When an O atom (bonded to 2 In, 1 Ga and 1 Zn; 3.82 Å from the defect) at interstitial H (charge -1; as a hydroxyl; nearest metals Ga at 2.3 Å, Ga at 2.4 Å, In at 2.7 Å, In at 2.8 Å and In at 3.0 Å) in a-In–Ga–Zn–O with cation ratio In:Ga:Zn = 2:3:1 is calculated with LAK on r²SCAN geometries (remark: such values missed their lab check; a learned potential made the glass; metals trap two of the electrons, and in HSE06 such forms are almost never as stable as charge +1; includes a lasting rearrangement of the glass), the nuclear quadrupole coupling constant C_Q of ¹⁷O is -3.64 MHz. When an O atom (bonded to 1 In and 2 Ga; 2.68 Å from the defect) at an O vacancy holding two H (charge 0; as two H on metals; the missing O was bonded to 2 In and 2 Ga; nearest metals Ga at 1.6 Å, Ga at 1.9 Å, In at 2.9 Å, In at 3.4 Å and In at 3.5 Å) in amorphous In-Ga-Zn oxide (In:Ga:Zn = 3:2:1) is calculated with HSE06 on r²SCAN geometries (remark: such values missed their lab check; a learned potential made the glass; includes a lasting rearrangement of the glass), the nuclear quadrupole coupling constant C_Q of ¹⁷O is 4.69 MHz. When an O atom (bonded to 4 Zn at 1.93 to 2.04 Å) (the higher in coupling of 2 such) in a-In–Ga–Zn–O with cation ratio In:Ga:Zn = 1:3:6 (defect-free, quenched sample 6) is calculated with HSE06 on r²SCAN geometries (remark: such values missed their lab check; a learned potential made the glass), the nuclear quadrupole coupling constant C_Q of ¹⁷O is 2.08 MHz. We ran DFT-r2SCAN on an O atom (bonded to 1 In, 1 Ga and 1 Zn; 3.02 Å from the defect) at an O vacancy holding one H (charge -1; as H on metal; the missing O was bonded to 1 In, 1 Ga and 1 Zn; nearest metals Zn at 1.7 Å, In at 1.9 Å, Ga at 2.3 Å, Ga at 2.6 Å and Ga at 3.1 Å) in am-InGaZnO₄ (remark: such values missed their lab check; a learned potential made the glass; it may ionize in a larger cell; metals trap two of the electrons, and in HSE06 such forms are almost never as stable as charge +1) and found that its nuclear quadrupole coupling constant C_Q of ¹⁷O is 5.15 MHz and its asymmetry parameter η of the electric field gradient tensor is 0.78.